bixbyite In2O3 (space group Ia-3), Mg-Zn pair (Mg_In–Zn_In), charge -1, spin 1/2, on the In site with 6 O at a mean 2.18 Å and the In site with 6 O at a mean 2.19 Å, about C1 symmetry, nucleus: In with 6 O at 2.14 to 2.26 Å, 2.26 Å from the atom with the most spin; r2SCAN on HSE06 geometries (remark: this charge is never the stable one); ¹¹⁵In nuclear quadrupole coupling constant: 153 MHz; Voronoi spin population of the atom: -0.006 electrons
GaP (space group F-43m), H interstitial at the P-core 30° Shockley partial dislocation, Burgers vector 1/6⟨112⟩, line along ⟨110⟩, glide plane (111), core structure: glide set, with its core atoms paired along the line, one defect per 15.4 Å of line; r²SCAN (remark: this method missed its lab check in Si; includes the potential of a charged line, which depends on the cell); defect–dislocation binding energy at EF = EV + 0.29 eV, positive for attraction: 0.70 eV; defect–dislocation binding energy at EF = EV + 1 eV, positive for attraction: 2.12 eV
gaseous AlMe3, name: trimethylaluminium (TMA); binary-encounter-Bethe (BEB) theory on G0W0 levels//ωB97X-D3(BJ) (remark: not checked against measurements); Maxwellian electron-impact ionization rate coefficient at Te = 2 eV: 3.2e-16 m³/s; Maxwellian electron-impact ionization rate coefficient at Te = 3 eV: 2.8e-15 m³/s; Maxwellian electron-impact ionization rate coefficient at Te = 5 eV: 1.9e-14 m³/s; Maxwellian electron-impact ionization rate coefficient at Te = 10 eV: 9.7e-14 m³/s
fluorinated ZnO(10-10) (wurtzite) with an F coverage of 11.9 nm⁻², etch step *ZnF + *O + HF(g) + H2O(g) → *ZnF-F + *O-H + H2O(g), where F is shared with Zn and Zn (HF splitting its H-F bond over ZnF and O, with H2O as the proton's relay), site Zn initially bonded to O (1.88 Å), O (1.93 Å), O (1.99 Å) and F (2.05 Å), 1.34 nm² cell; rev-vdW-DF2//r2SCAN+rVV10 (remark: not checked against measurements; no saddle was found; the barrier from the intact adsorbed state is unknown; the surface is metastable, as it has a lower form); effective activation energy Ea,eff (largest rise from any state to any subsequent state, desorption included): 0.92 eV
reaction Ru(dmbd)(CO)* → Ru(CO)* + dmbd* on Al/Ru-terminated RuAl(110), dmbd: 2,3-dimethylbutadiene; harmonic transition-state theory on optB88-vdW//rev-vdW-DF2 (remark: the same calculation in rev-vdW-DF2 missed its lab check on barriers; close to its periodic image, so may depend on the cell's size); log10(k1/s⁻¹), forward step, T = 200 °C: 2.9; log10(k1/s⁻¹), forward step, T = 300 °C: 4.6; log10(k1/s⁻¹), forward step, T = 400 °C: 5.8; log10 of the site-normalized backward rate constant in s⁻¹ at unit coverages, 300 °C: 9.6
rutile TiO2 (space group P42/mnm), Mo on Ti's site, charge 0, spin 1, about C2h symmetry, nucleus: Mo with 6 O at 1.97 to 2.05 Å, part of the defect and with the most spin; PBEsol on HSE06 geometries (remark: not checked against measurements); molybdenum-95 NQCC: 1.88 MHz
amorphous SiO2 with 4.1 F atoms/nm², C atom (bonded to 3 H and N; one of 3 alike) of intact adsorbed NMe3, adsorption density 0.69 nm⁻²; PBEsol ΔSCF on r2SCAN+rVV10 geometries (remark: not checked against measurements; one small patch, and a learned potential made the glass; the surface is metastable, as it has a lower form); core-level C 1s binding-energy shift (relative to C bonded to 3 H and N in gaseous NMe3): 0.96 eV
SnF4 (001) surface, reaction Sn(NMe2)3* + F* → Sn vacancy + SnF(NMe2)3(g) at a top Sn atom (originally bonded to 6 F), surface area of 1.65 nm² per cell; ωB97M-V//r2SCAN+rVV10 (remark: not checked against measurements; a state may be metastable); etch product desorption energy: 4.33 eV